[SevenNet-l3i5 (machine-learned potential)] MgZn4SSe4 [I-4m2], -2% uniaxial strain along [001]: strain energy = 1.122 meV per atom, uniaxial normal stress (compression negative) = -0.740 GPa
[DFT (PBEsol)] CaF2 [Fm-3m], +1.5% uniaxial strain along [110], other dimensions held: strain energy = 1.259 meV per atom, uniaxial normal stress (compression negative) = 1.995 GPa
[WC] SiGe [P-3m1], -0.75% biaxial strain in the (0001) plane: strain energy = 1.558 meV per atom, mean biaxial stress (tension positive) = -1.556 GPa
[DFT-LDA] cubic tin telluride, +3% uniaxial strain along [110]: strain energy = 5.187 meV per atom, uniaxial normal stress (compression negative) = 1.824 GPa
[SevenNet-l3i5 (machine-learned potential)] GaB4As3PSb [P1], -2.4% uniaxial strain along [100], other dimensions held: strain energy = 4.967 meV per atom, uniaxial normal stress (compression negative) = -4.370 GPa
[PET-OMAD-S (machine-learned potential)] Ga3AlPAs3 [R3m], -1.2% biaxial strain in the (11-20) plane: strain energy = 2.800 meV per atom, mean biaxial stress (tension positive) = -1.714 GPa
[PET-MAD-S 1.6 (machine-learned potential)] Ge2N2O [Cmc21], -1% uniaxial strain along [010]: strain energy = 0.597 meV per atom, uniaxial normal stress (compression negative) = -1.382 GPa
[DFT (PBEsol)] 2H delafossite copper aluminum oxide, -1% biaxial strain in the (11-20) plane: strain energy = 3.472 meV per atom, mean biaxial stress (tension positive) = -5.031 GPa